DFT results

CaO6Sn2Sr (#31), (100) slab, terminated by 2 O, with 2 Sn beneath, from the bulk band edges | DFT (r2SCAN) | ionization energy: 6.47 eV
As4BeSn2Zn (#121), (101) slab, terminated by a half-occupied layer of Sn, with As beneath, from the bulk band edges | DFT (r2SCAN) | ionization energy: 4.95 eV
thiospinel CoRh2S4 (#227), (100) slab, Co-terminated, with 2 S beneath, from the bulk band edges | hybrid DFT (HSE06) | ionization energy: 6.09 eV
AgBiLa2S5 (#62), (001) slab, Ag-terminated, with S beneath, from the bulk band edges | DFT (r2SCAN) | ionization energy: 5.23 eV
Y2Cu2O5 (Pna21), (001) surface, ending in half a plane of O over Cu, from the bulk band edges | hybrid DFT (HSE06) | ionization energy: 6.64 eV
orthorhombic AlLuO3, (001) slab, O-terminated, with 2 O and Lu beneath, from the bulk band edges | DFT (r2SCAN) | ionization energy: 6.43 eV
Se3Si2Te (#8), (20-1) slab, Se-terminated, with Se and 2 Si beneath, from the bulk band edges | hybrid DFT (HSE06) | ionization energy: 6.09 eV
GaO3Sc (#185), (10-10) slab, O-terminated, with ScGaO, O and GaO3Sc beneath, from the bulk band edges | DFT (r2SCAN) | ionization energy: 6.39 eV
Sb2S3 (C2/m), (20-1) surface, ending in SbS over SbS and S, from the bulk band edges | hybrid DFT (HSE06) | ionization energy: 5.29 eV
M'-type GdO4Ta, (010) slab, terminated by 2 O, with Gd beneath, from the bulk band edges | DFT (r2SCAN) | ionization energy: 7.74 eV
InIrSe3 (#148), (0001) slab, In-terminated, with 3 Se beneath, from the bulk band edges | hybrid DFT (HSE06) | ionization energy: 4.83 eV
AgAlSSe (#9), (11-1) slab, Ag-terminated, with S beneath, from the bulk band edges | DFT (r2SCAN) | ionization energy: 5.95 eV
chalcopyrite As2CdSi, (001) slab, terminated by a half-occupied layer of As, with CdSi beneath, from the bulk band edges | DFT (r2SCAN) | ionization energy: 5.34 eV
CLiNaO3 (#1), (010) slab, Li-terminated, with 2 Li beneath, from the bulk band edges | DFT (r2SCAN) | ionization energy: 5.92 eV
FeSi64 (P-43m), (110) surface, ending in 16 Si over 16 Si and FeSi16, from the bulk band edges | hybrid DFT (HSE06) | ionization energy: 5.22 eV
rock-salt PbS, (210) slab, terminated by a half-occupied layer of PbS, with PbS beneath, from the bulk band edges | r2SCAN+rVV10 | ionization energy: 4.36 eV; vs experiment: PbS (Fm-3m): ionisation energy 5 eV (photoemission threshold)
B2Ba2MgS6 (#12), (20-1) slab, S-terminated, with B beneath, from the bulk band edges | DFT (r2SCAN) | ionization energy: 6.39 eV
Al4O15Sr6Y2 (#5), (20-1) slab, terminated by a half-occupied layer of Sr, with O beneath, from the bulk band edges | hybrid DFT (HSE06) | ionization energy: 5.78 eV
AgTeTl (#62), (001) slab, Tl-terminated, with Te beneath, from the bulk band edges | r2SCAN+rVV10 | ionization energy: 4.20 eV
AgAlSeTe (#9), (110) slab, Ag-terminated, with Te and Ag beneath, from the bulk band edges | hybrid DFT (HSE06) | ionization energy: 5.68 eV
Ba2CaWN4 (Fddd), (001) surface, ending in Ba over Ca, from the bulk band edges | hybrid DFT (HSE06) | ionization energy: 2.54 eV
As2Cs4MnS8 (#2), (010) slab, Cs-terminated, with 2 S beneath, from the bulk band edges | r2SCAN+rVV10 | ionization energy: 3.97 eV
AgAsCu2S4 (#121), (110) slab, AgAsS2-terminated, with S beneath, from the bulk band edges | hybrid DFT (HSE06) | ionization energy: 6.25 eV
Y2WO6 (P212121), (010) surface, ending in half a plane of Y over 4 O, 3 O, YO, Y, 3 O, W2O, W2O, 3 O, Y, YO, 3 O, 4 O, 4 Y and 4 O, from the bulk band edges | hybrid DFT (HSE06) | ionization energy: 6.78 eV
Cl8Mn3Na2 (#166), (10-11) slab, Na-terminated, with 2 Cl beneath, from the bulk band edges | r2SCAN+U | ionization energy: 6.59 eV
F2KNO (#62), (001) slab, O-terminated, with K beneath, from the bulk band edges | hybrid DFT (HSE06) | ionization energy: 7.58 eV
AlFe4Si2V (#166), (11-20) slab, AlFe4Si2V-terminated, with AlFe4Si2V beneath, from the bulk band edges | DFT (r2SCAN) | ionization energy: 4.79 eV
Cu2CdGeTe2Se2 (C2), (11-1) surface, ending in Ge over CdTeSe, from the bulk band edges | hybrid DFT (HSE06) | ionization energy: 5.36 eV
Ag2GaInTe4 (#82), (101) slab, Ag-terminated, with Te beneath, from the bulk band edges | hybrid DFT (HSE06) | ionization energy: 5.37 eV
BaMg2Sb2 (P-3m1), (0001) surface, ending in half a plane of Ba over Sb, from the bulk band edges | r2SCAN+rVV10 (remark: The ionisation energy lies outside the usual range, so it may be wrong) | ionization energy: 1.72 eV
Al2GeSe (#122), (110) slab, Al2GeSe-terminated, with Al2GeSe beneath, from the bulk band edges | hybrid DFT (HSE06) | ionization energy: 5.46 eV
Ga2MoO6V (#15), (100) slab, Ga-terminated, with O beneath, from the bulk band edges | hybrid DFT (HSE06) | ionization energy: 5.81 eV